Computed values

Calculations on FeB-type LaSi (Pnma) with r2SCAN yield an electronic density of states near the Fermi level (within about 0.2 eV) of 0.817 states/eV per atom.

With SG4, we obtain for YAuNi (#74) an electronic density of states near the Fermi level (within about 0.2 eV) of 0.580 states/eV per atom.